DFT results

| crystal | space group | system | functional | remark | result |
|---|---|---|---|---|---|
| Pb₂PtO₆ | Pnnm, #58 | (101)-oriented surface | r2SCAN meta-GGA | - | adsorption energy for H₂O bound to a cationic metal or metalloid centre -1.27 eV; adsorption energy for NH₃ bound to a cationic metal or metalloid centre -1.54 eV; ΔΔE_ads(H₂O − NH₃) at a metal/metalloid ion site 0.27 eV |
| CoTcAs₂O₆ | C2/c, #15 | (100)-oriented surface | r2SCAN+U | with the H2O split | adsorption energy for H₂O bound to a cationic metal or metalloid centre -1.58 eV |
| Ag₂ZrTeO₆ | R3̄, #148 | (112̄3)-oriented surface | r2SCAN meta-GGA | - | adsorption energy for H₂O bound to a cationic metal or metalloid centre -1.07 eV; adsorption energy for NH₃ bound to a cationic metal or metalloid centre -1.07 eV; ΔΔE_ads(H₂O − NH₃) at a metal/metalloid ion site 0.00 eV |
| spinel cadmium indate | Fd3̄m, #227 | (100)-oriented surface | r2SCAN meta-GGA | - | adsorption energy for H₂O bound to a cationic metal or metalloid centre -1.34 eV; adsorption energy for NH₃ bound to a cationic metal or metalloid centre -1.29 eV; ΔΔE_ads(H₂O − NH₃) at a metal/metalloid ion site -0.05 eV |
| spinel cobalt ferrite | Fd3̄m, #227 | (100)-oriented surface | r2SCAN+U | - | adsorption energy for H₂O bound to a cationic metal or metalloid centre -1.50 eV; adsorption energy for NH₃ bound to a cationic metal or metalloid centre -1.37 eV |
| wolframite nickel(II) tungstate | - | (010)-oriented surface, on: cation | r2SCAN+U | - | adsorption energy for H₂O bound to a cationic metal or metalloid centre -1.00 eV; adsorption energy for NH₃ bound to a cationic metal or metalloid centre -1.24 eV; ΔΔE_ads(H₂O − NH₃) at a metal/metalloid ion site 0.24 eV |
| NiSiO3 | C2/c | (110) surface | r2SCAN+U | with the H2O split | adsorption energy for H₂O bound to a cationic metal or metalloid centre -1.64 eV; ΔΔE_ads(CO − H₂O) at a metal/metalloid ion site 1.01 eV |
| dolomite-type barium titanium borate | - | (101̄4)-oriented surface, on: cation | r2SCAN meta-GGA | with the H2O split | adsorption energy for H₂O bound to a cationic metal or metalloid centre -0.86 eV |
| MgZn7O8 | Cm | (001) surface | r2SCAN meta-GGA | - | adsorption energy for H₂O bound to a cationic metal or metalloid centre -1.17 eV; adsorption energy for NH₃ bound to a cationic metal or metalloid centre -1.23 eV; ΔΔE_ads(H₂O − NH₃) at a metal/metalloid ion site 0.06 eV |
| CuV2O6 | P-1 | (101) surface | r2SCAN+U | - | adsorption energy for H₂O bound to a cationic metal or metalloid centre -0.73 eV; adsorption energy for CO bound to a cationic metal or metalloid centre -0.18 eV; ΔΔE_ads(CO − H₂O) at a metal/metalloid ion site 0.55 eV |
| Mn₂O(PO₄) | C2/c, #15 | (001)-oriented surface | r2SCAN+U | - | adsorption energy for H₂O bound to a cationic metal or metalloid centre -1.19 eV; adsorption energy for CO bound to a cationic metal or metalloid centre -0.59 eV; ΔΔE_ads(CO − H₂O) at a metal/metalloid ion site 0.60 eV |
| melilite-type Ba₂ZnGe₂O₇ | - | (001)-oriented surface, on: cation | r2SCAN meta-GGA | - | adsorption energy for H₂O bound to a cationic metal or metalloid centre -1.10 eV; adsorption energy for NH₃ bound to a cationic metal or metalloid centre -0.70 eV; ΔΔE_ads(H₂O − NH₃) at a metal/metalloid ion site -0.40 eV |
| In₃VO₆ | R3̄, #148 | (112̄0)-oriented surface | r2SCAN+U | with the H2O split | adsorption energy for H₂O bound to a cationic metal or metalloid centre -1.27 eV; ΔΔE_ads(CO − H₂O) at a metal/metalloid ion site 0.89 eV |
| orthorhombic calcium titanium oxide | Pnma, #62 | (001)-oriented surface | r2SCAN meta-GGA | with the H2O split | adsorption energy for H₂O bound to a cationic metal or metalloid centre -1.28 eV; ΔΔE_ads(CO − H₂O) at a metal/metalloid ion site 0.95 eV |
| BaBi2O6 | P-31m | (0001) surface | r2SCAN meta-GGA | - | adsorption energy for H₂O bound to a cationic metal or metalloid centre -0.97 eV; adsorption energy for NH₃ bound to a cationic metal or metalloid centre -0.80 eV; ΔΔE_ads(H₂O − NH₃) at a metal/metalloid ion site -0.17 eV |
| Sr₂La₂O₅ | Cmce, #64 | (110)-oriented surface | r2SCAN meta-GGA | with the H2O split | adsorption energy for H₂O bound to a cationic metal or metalloid centre -2.39 eV; ΔΔE_ads(H₂O − NH₃) at a metal/metalloid ion site -1.62 eV |
| ZnNi₉O₁₀ | P1̄, #2 | (120)-oriented surface | r2SCAN+U | - | adsorption energy for H₂O bound to a cationic metal or metalloid centre -0.63 eV; adsorption energy for NH₃ bound to a cationic metal or metalloid centre -0.83 eV; ΔΔE_ads(H₂O − NH₃) at a metal/metalloid ion site 0.20 eV |
| BiZn2VO6 | P-1 | (102) surface | r2SCAN meta-GGA | - | adsorption energy for H₂O bound to a cationic metal or metalloid centre -0.70 eV; adsorption energy for CO bound to a cationic metal or metalloid centre -0.38 eV; ΔΔE_ads(CO − H₂O) at a metal/metalloid ion site 0.31 eV |
| Mg₂VO₄ | I4₁/amd, #141 | (110)-oriented surface | r2SCAN+U | - | adsorption energy for H₂O bound to a cationic metal or metalloid centre -0.95 eV; adsorption energy for NH₃ bound to a cationic metal or metalloid centre -0.88 eV; ΔΔE_ads(H₂O − NH₃) at a metal/metalloid ion site -0.07 eV |
| MgZnNiMnTi₄O₁₂ | P1, #1 | (010)-oriented surface | r2SCAN+U | - | adsorption energy for H₂O bound to a cationic metal or metalloid centre -1.14 eV; adsorption energy for NH₃ bound to a cationic metal or metalloid centre -1.34 eV; ΔΔE_ads(H₂O − NH₃) at a metal/metalloid ion site 0.20 eV |
| Mn₂VO₅ | C2/c, #15 | (101̄)-oriented surface | r2SCAN+U | - | adsorption energy for H₂O bound to a cationic metal or metalloid centre -1.16 eV; adsorption energy for NH₃ bound to a cationic metal or metalloid centre -1.28 eV; ΔΔE_ads(H₂O − NH₃) at a metal/metalloid ion site 0.12 eV |
| CaVO₂ | R3̄m, #166 | (101̄4)-oriented surface | r2SCAN+U | with the H2O split | adsorption energy for H₂O bound to a cationic metal or metalloid centre -1.04 eV; ΔΔE_ads(CO − H₂O) at a metal/metalloid ion site -0.13 eV |
| Y₅W₂O₁₂ | C2/m, #12 | (112̄)-oriented surface | r2SCAN+U | with the H2O split | adsorption energy for H₂O bound to a cationic metal or metalloid centre -1.26 eV; ΔΔE_ads(H₂O − NH₃) at a metal/metalloid ion site -0.12 eV |
| monazite-type LaAsO4 | P21/c | (010) surface | r2SCAN meta-GGA | - | adsorption energy for H₂O bound to a cationic metal or metalloid centre -0.86 eV; adsorption energy for NH₃ bound to a cationic metal or metalloid centre -0.85 eV; ΔΔE_ads(H₂O − NH₃) at a metal/metalloid ion site -0.01 eV |
| thortveitite-type scandium pyrogermanate | C2/m, #12 | (110)-oriented surface | r2SCAN meta-GGA | - | adsorption energy for H₂O bound to a cationic metal or metalloid centre -1.18 eV; adsorption energy for NH₃ bound to a cationic metal or metalloid centre -1.17 eV; ΔΔE_ads(H₂O − NH₃) at a metal/metalloid ion site -0.01 eV |
| CaV₂O₄ | P2₁/c, #14 | (010)-oriented surface | r2SCAN+U | with the H2O split | adsorption energy for H₂O bound to a cationic metal or metalloid centre -2.35 eV; ΔΔE_ads(CO − H₂O) at a metal/metalloid ion site 1.30 eV |
| Sc2O3 | R-3c | (0001) surface, on: cation | r2SCAN meta-GGA | with the H2O split | adsorption energy for H₂O bound to a cationic metal or metalloid centre -1.57 eV; ΔΔE_ads(H₂O − NH₃) at a metal/metalloid ion site -0.18 eV |
| BaSrCaWO₆ | Cm, #8 | (111̄)-oriented surface | r2SCAN meta-GGA | with the H2O split | adsorption energy for H₂O bound to a cationic metal or metalloid centre -2.12 eV; ΔΔE_ads(CO − H₂O) at a metal/metalloid ion site 1.77 eV |
| SrCoRuO₅ | C2/c, #15 | (100)-oriented surface, on: cation | r2SCAN meta-GGA | - | adsorption energy for H₂O bound to a cationic metal or metalloid centre -0.87 eV |
| Fe2GeO4 | Fd-3m | (001) surface | r2SCAN+U | - | adsorption energy for H₂O bound to a cationic metal or metalloid centre -0.68 eV; adsorption energy for CO bound to a cationic metal or metalloid centre -0.51 eV; ΔΔE_ads(CO − H₂O) at a metal/metalloid ion site 0.18 eV |
| CeZr₁₁O₂₄ | Cm, #8 | (001)-oriented surface, on: cation | r2SCAN meta-GGA | with the H2O split | adsorption energy for H₂O bound to a cationic metal or metalloid centre -1.68 eV; ΔΔE_ads(H₂O − NH₃) at a metal/metalloid ion site -0.45 eV |
| Sc₄Zr₃O₁₂ (scandium zirconate) | R3̄, #148 | (0001)-oriented surface | r2SCAN meta-GGA | - | adsorption energy for H₂O bound to a cationic metal or metalloid centre -0.74 eV; adsorption energy for CO bound to a cationic metal or metalloid centre -0.31 eV; ΔΔE_ads(CO − H₂O) at a metal/metalloid ion site 0.44 eV |